r2SCAN+rVV10 run on C14H20CoCuN4O12 in P-1 finished: nearest-neighbour H–O distance = 0.98 angstrom, nearest-neighbour N–H distance = 1.02 angstrom, nearest-neighbour H–C distance = 1.09 angstrom, nearest-neighbour C–O distance = 1.24 angstrom, nearest-neighbour N–Cu distance = 2.01 angstrom, nearest-neighbour Co–O distance = 2.02 angstrom
r2SCAN+rVV10 run on C14H4S12 in P-1 finished: nearest-neighbour C–H distance = 1.08 angstrom, first-neighbor distance r(C–C) = 1.33 angstrom, nearest-neighbour C–S distance = 1.74 angstrom
r²SCAN run on orthorhombic CoNiY in Imma, No. 74 finished: first-neighbor distance r(Co–Co) = 2.44 angstrom, nearest-neighbour Co–Ni distance = 2.55 angstrom, nearest-neighbour Y–Ni distance = 2.89 angstrom
r2SCAN+rVV10 run on C20H24Mo2N2O8 in P-1 finished: nearest-neighbour H–C distance = 1.08 angstrom, nearest-neighbour C–O distance = 1.27 angstrom, nearest-neighbour N–C distance = 1.34 angstrom, first-neighbor distance r(C–C) = 1.39 angstrom, nearest-neighbour Mo–O distance = 2.09 angstrom
r²SCAN run on GdNi5 in P6/mmm finished: first-neighbor distance r(Ni–Ni) = 2.41 angstrom, nearest-neighbour Gd–Ni distance = 2.81 angstrom
r²SCAN run on rhombohedral Au2In7Sr3 in R-3m, No. 166 finished: nearest-neighbour Au–In distance = 2.83 angstrom, first-neighbor distance r(In–In) = 3.03 angstrom, nearest-neighbour Sr–Au distance = 3.59 angstrom, nearest-neighbour Sr–In distance = 3.62 angstrom
r²SCAN run on rhombohedral Co4Hf3Mg in R-3m, No. 166 finished: nearest-neighbour Hf–Co distance = 2.64 angstrom, nearest-neighbour Mg–Co distance = 2.72 angstrom
r2SCAN+rVV10 run on triclinic KS4Tl in P1, No. 1 finished: first-neighbor distance r(S–S) = 2.05 angstrom, nearest-neighbour Tl–S distance = 3.15 angstrom, nearest-neighbour K–S distance = 3.25 angstrom
r²SCAN run on V5CrAl2 in I4/mmm finished: nearest-neighbour V–Cr distance = 2.53 angstrom, first-neighbor distance r(V–V) = 2.53 angstrom, nearest-neighbour V–Al distance = 2.69 angstrom
r²SCAN run on orthorhombic Pt6Sc5Zr in Immm, No. 71 finished: nearest-neighbour Zr–Pt distance = 2.82 angstrom, nearest-neighbour Sc–Pt distance = 2.83 angstrom
r²SCAN run on MgTi5 in P-6m2 finished: first-neighbor distance r(Ti–Ti) = 2.80 angstrom, first-neighbor distance r(Mg–Mg) = 2.96 angstrom
r²SCAN run on monoclinic NaO3PbRb in C2/c, No. 15 finished: nearest-neighbour Pb–O distance = 2.03 angstrom, nearest-neighbour Na–O distance = 2.27 angstrom, nearest-neighbour Rb–O distance = 2.98 angstrom
r2SCAN+U run on trigonal AtKMgNiO6 in P312, No. 149 finished: nearest-neighbour At–O distance = 2.01 angstrom, nearest-neighbour Mg–O distance = 2.09 angstrom, nearest-neighbour Ni–O distance = 2.09 angstrom, nearest-neighbour K–O distance = 2.85 angstrom
r2SCAN+rVV10 run on monoclinic C10H18O5 in C2, No. 5 finished: nearest-neighbour H–O distance = 0.99 angstrom, nearest-neighbour C–H distance = 1.09 angstrom, nearest-neighbour C–O distance = 1.42 angstrom
r²SCAN run on Cu3Si in Cmcm finished: nearest-neighbour Cu–Si distance = 2.50 angstrom
r2SCAN+rVV10 run on monoclinic Br2Cs4FH in P2/m, No. 10 finished: nearest-neighbour Cs–F distance = 3.06 angstrom, nearest-neighbour Cs–H distance = 3.15 angstrom, nearest-neighbour Cs–Br distance = 3.50 angstrom